Calculated properties

Q: What does RPBE//rev-vdW-DF2 give for the molybdenum (111) surface with adsorbed CHC (simulation cell of 1.2 nm² in the surface plane) (remark: the surface itself rearranges; at best metastable in rev-vdW-DF2; a forced packing, past saturation)?
A: The integral formation energy per adsorbate at 14.1 nm⁻², CH4(g)/H2(g) references is 3.78 eV.

Task: estimate the rev-vdW-DF2 result for an adlayer of atomic C on Si/Ti-terminated C54-TiSi2(131) (axes a < b < c) (1.11 nm² cell) (remark: not checked against measurements; the surface itself rearranges; at best metastable in rev-vdW-DF2; may be far too high, as forms that rebuild the surface were set aside).
Answer: integral formation energy per adsorbate at 10.9 nm⁻², CH4(g)/H2(g) references 1.96 eV

Task: estimate the RPBE//rev-vdW-DF2 result for an adlayer of EtCp on Ru(10-15) (simulation cell of 1.35 nm² in the surface plane) (remark: not checked against measurements).
Answer: integral formation energy per adsorbate at 0.7 nm⁻², CH4(g)/H2(g) references 6.76 eV, integral formation energy per adsorbate at 1.5 nm⁻², CH4(g)/H2(g) references 6.86 eV, integral formation energy per adsorbate at 2.2 nm⁻², CH4(g)/H2(g) references 7.08 eV and integral formation energy per adsorbate at 3.0 nm⁻², CH4(g)/H2(g) references 7.35 eV

Q: What does rev-vdW-DF2 give for an adlayer of Cp on Ir(111) (1.03 nm² cell) (remark: not checked against measurements)?
A: The integral formation energy per adsorbate at 1.0 nm⁻², CH4(g)/H2(g) references is 3.68 eV, the integral formation energy per adsorbate at 1.9 nm⁻², CH4(g)/H2(g) references is 3.83 eV, the integral formation energy per adsorbate at 2.9 nm⁻², CH4(g)/H2(g) references is 4.01 eV and the integral formation energy per adsorbate at 3.9 nm⁻², CH4(g)/H2(g) references is 4.41 eV.